DFT results

r²SCAN run on Al5As3Se3 (space group Pmm2) (remark: without LO-TO splitting) finished: highest Γ-point phonon frequency = 425 cm-1
r2SCAN+rVV10 run on In2AsP (space group #122), at 300 K finished: upper cut-off frequency enclosing 50% of the integrated spectral thermal conductivity κ(ω) = 35 cm-1, upper cut-off frequency enclosing 90% of the integrated spectral thermal conductivity κ(ω) = 62 cm-1
r2SCAN+U run on TiVO4 (space group #12) (remark: without LO-TO splitting) finished: highest Γ-point phonon frequency = 888 cm-1
HSE06+SOC run on ZnAlPS (space group #160), positive charge carriers (holes) finished: maximum S²σ/τ at 300 K = 11 ×10¹⁰ W/(m K² s), maximum S²σ/τ at 600 K = 31 ×10¹⁰ W/(m K² s), maximum S²σ/τ at 900 K = 55 ×10¹⁰ W/(m K² s)